Simulation summary

Crystal & Symmetry & Functional & Calculated electronic band gap [eV] \\
\hline
Sr$_2$GaTe$_4$ & P2$_1$/m & r²SCAN & 0.00 \\